Simulation summary

formula & space group & case & theory & maximum first-shell bond length around oxygen [Å] & out-of-plane strain ε$_⊥$ for the (001) orientation [%] \\
\hline
beta-gallium oxide & C2/m, No. 12 & +2.4% isotropic strain within the (001) plane & PBEsol & 2.109 & -1.420 \\
GeSiO4 & P21 & +2% biaxial strain in the (001) plane & LDA & 1.744 & -0.108 \\